| formula | space group | method | m*_DOS,e [m_e] | density of states effective mass of holes mdh [m_e] | minimum CB to CB+1 separation ΔE_min around the CBM [eV] | effective electron mass mn* in the direction of lowest mass [m_e] | largest principal value of the conduction-band effective mass tensor [m_e] | splitting between the spin-up and spin-down conduction band minima [eV] |
|---|---|---|---|---|---|---|---|---|
| PbSc2Se4 | #62 | r2SCAN+rVV10 | 1.15 | 1.12 | 0.00 | 0.71 | 1.05 | 0.00 |